{"compound": "rhombohedral ordered LaAs0.5Sb0.5", "space_group": "#166", "system": "tin replacing antimony (Sn_Sb), sublattice concentration 1/7", "method": "GGA-PBEsol", "D(E) averaged from about 0.4 eV below to about 0.4 eV above EF [states/eV per atom]": 0.344}
{"compound": "Sc6Ir3RhCu2", "space_group": "Cm", "method": "SevenNet-0 (machine-learned potential)", "compression modulus [GPa]": 124}
{"compound": "NiAu2In", "system": "slab cut parallel to the (100) plane, ~8 Å thick ({110} of the parent tetragonal lattice), outermost In replaced by Ag", "method": "HSE06", "remark": "doubtful", "work function [eV]": 4.55}
{"compound": "cubic IrRhIn2", "space_group": "#225", "method": "r²SCAN+SOC", "formation energy per atom [eV per atom]": -0.32}
{"compound": "tetragonal Ti4NiCu", "space_group": "#123", "method": "r²SCAN", "V/N [Å^3/atom]": 14.8}
{"compound": "rhombohedral Y5Zr3N8", "space_group": "#166", "method": "r²SCAN+SOC", "D(E) averaged from about 0.4 eV below to about 0.4 eV above EF [states/eV per atom]": 0.207}
{"compound": "monoclinic Cu3SbTeS3", "space_group": "#8", "method": "r²SCAN", "D(E) averaged from about 0.4 eV below to about 0.4 eV above EF [states/eV per atom]": 0.330, "energy relative to the composition-weighted average of Cu3SbS4 and Cu3SbTe4 in their I-42m forms [meV/atom]": 30.00}
{"compound": "orthorhombic CuGe2As3(0 1 0) surface", "space_group": "#44", "system": "film 5.9 angstroms in thickness", "method": "HISS+SOC", "D(E) averaged from about 0.2 eV below to about 0.2 eV above EF [states/eV per atom]": 0.171}
{"compound": "trigonal Cu2Al3", "space_group": "#164", "system": "gallium replacing copper (Ga_Cu), sublattice concentration 1/12", "method": "HSEsol", "D(E) averaged from about 0.4 eV below to about 0.4 eV above EF [states/eV per atom]": 0.231}
{"compound": "tetragonal HfTi4C2N3", "space_group": "#107", "system": "zirconium replacing hafnium (Zr_Hf), sublattice concentration 1/5", "method": "MACE-MPA-0 (machine-learned potential)", "substitution energy E_sub [eV]": 0.36}
{"compound": "trigonal ordered W0.75Mo0.25S0.5SeTe0.5", "space_group": "#156", "system": "arsenic replacing selenium (As_Se) (site 3 of 4), sublattice concentration 1/12", "method": "LDA", "remark": "doubtful", "net μ_spin per cell [μ_B]": 0.000, "largest single-site spin moment (m_max) [μ_B]": 0.000}
{"compound": "ScZrZn2", "system": "(010) film, about 14 Å thick ({110} on the underlying cubic axes), with Li for the outermost Sc", "method": "GGA-PBEsol", "average nearest-neighbour interatomic distance [Å]": 2.786, "vertical height h between the lowest and highest atoms [Å]": 11.77, "distance from a substituted site to the nearest host atom in the film [Å]": 2.833}